Q: What does PBEsol give for Au₂Ta₅Zr [P4̄m2, #115]?
A: The energy of mixing from Zr3Au and Ta3Au in the Pm-3n structure is 7.221 meV/atom.